Calculated properties

When Ge4NdRh6 (space group P-6m2) (at 16 GPa) is calculated with SG4, the density of states within about 0.4 eV of the Fermi level is 0.376 states/eV per atom.

When Cd3GaIn4Zr8 (space group I4/mmm) (-1.5% uniaxial strain along [001]) is calculated with DFT (PBEsol), the density of states within about 0.4 eV of the Fermi level is 0.724 states/eV per atom, the energy relative to the unstrained cell is 1.290 meV/atom and the uniaxial stress, positive in tension is -1.254 GPa.

We ran hybrid DFT (HSE06) on Ti2MnCdC (space group I4/mmm) (on the lattice of Sc2MnCdC) and found that its density of states within about 0.4 eV of the Fermi level is 0.460 states/eV per atom, its spin polarisation near the Fermi level is 19.03 % and its largest spin moment on one atom is 3.654 μB.

When AlMo2TaW2 (space group I4/mmm) is calculated with hybrid DFT (HSE06), the density of states within about 0.4 eV of the Fermi level is 0.699 states/eV per atom.

When Ba4SiSn8TlZn6 (space group I-42m) is calculated with SOGGA (remark: doubtful), the density of states within about 0.4 eV of the Fermi level is 0.291 states/eV per atom.

When Mn2Ni3Ge (space group P63/mmc) is calculated with DFT-LDA, the density of states within about 0.4 eV of the Fermi level is 0.815 states/eV per atom, the spin polarisation near the Fermi level is -31.31 % and the largest spin moment on one atom is 3.442 μB.

When CrPt5 (space group Pm) (+2.4% uniaxial strain along [010], other dimensions held) is calculated with MS-PBEl, the density of states within about 0.4 eV of the Fermi level is 1.085 states/eV per atom and the largest spin moment on one atom is 2.921 μB.

We ran DFT (PBEsol) on Ru4Si6Y (space group I-42m) and found that its density of states within about 0.4 eV of the Fermi level is 0.365 states/eV per atom.

When Al2BCCo6 (space group R-3m) is calculated with DFT (r2SCAN), the density of states within about 0.4 eV of the Fermi level is 0.492 states/eV per atom, the spin polarisation near the Fermi level is -1.15 % and the largest spin moment on one atom is 0.960 μB.

When AuSbSn (space group P2_13) is calculated with DFT (PBEsol), the density of states within about 0.4 eV of the Fermi level is 0.413 states/eV per atom.

When CCr2PtW (space group P4/mmm) (-0.5% biaxial strain in the (001) plane) is calculated with AM05, the density of states within about 0.4 eV of the Fermi level is 0.966 states/eV per atom and the largest spin moment on one atom is 0.991 μB.

When NbS8Sn2Ti (space group P2/m) is calculated with r²SCAN+D3(BJ), the density of states within about 0.4 eV of the Fermi level is 0.295 states/eV per atom.